Computed values

## V2In (space group I4/mmm)
r2SCAN results
remark: The state that began with all its spins parallel has lost its moments, and lies 19 meV per spin above this order in r2SCAN, which is far less than parallel spins do in the model. So its spins don't follow the model, and none of these values can be relied on
Weiss temperature θ$_{W}$: -800 K

## Zr6InGa3 (space group Cmcm)
r2SCAN results
Weiss temperature θ$_{W}$: 8.8 K
lowest magnon propagation speed: 31 km/s

## V4GaAl (space group P4/mmm)
r2SCAN results
remark: The state that began with all its spins parallel has lost its moments, and lies 4.6 meV per spin above this order in r2SCAN, which is far less than parallel spins do in the model. So its spins don't follow the model, and none of these values can be relied on
Weiss temperature θ$_{W}$: -39 K

## Ba2Mn2S5 (space group C2/m)
r2SCAN results
Weiss temperature θ$_{W}$: -240 K

## TiPtAl (space group P63/mmc)
r2SCAN results
Weiss temperature θ$_{W}$: 2.9 K

## Pt$_{2}$NiAl (space group Fm$\bar{3}$m)
r2SCAN results
Weiss temperature θ$_{W}$: 43 K

## Sr$_{2}$PtAlO$_{6}$ (space group R$\bar{3}$m)
r2SCAN results
Weiss temperature θ$_{W}$: 190 K

## CrFeCo$_{2}$ (space group P4/mmm)
r2SCAN results
Weiss temperature θ$_{W}$: -669 K
magnon stiffness constant D: 3390 meV Å²
exchange stiffness constant A$_{ex}$: 54 pJ/m

## YScIn (space group I4mm)
r2SCAN results
Weiss temperature θ$_{W}$: 402 K

## Ti$_{6}$Zn$_{5}$In (space group Immm)
r2SCAN results
Weiss temperature θ$_{W}$: 287 K

## SrMn$_{2}$O$_{4}$ (space group Pmmn)
r2SCAN results
Weiss temperature θ$_{W}$: -342 K

## Co$_{3}$RhAl$_{4}$ (space group P4/mmm)
r2SCAN results
Weiss temperature θ$_{W}$: -36 K